First-principles data

Within DFT-HSE06, P on Ge's site next to a vacancy of Si in zinc-blende SiGe (space group F-43m) (an ordered alloy, charge -1, spin 1, about C3v symmetry, nucleus: Ge with 4 Si at 2.40 to 2.41 Å, 4.09 Å from the atom with the most spin, mean of 3 alike) (remark: the ground state is unsure; the isotropic part lacks core polarization) is found to have a ⁷³Ge isotropic HF parameter a of -4.09 MHz and a uniaxial part (A∥ − A_iso)/2 of the Ge-73 hyperfine tensor of -0.75 MHz.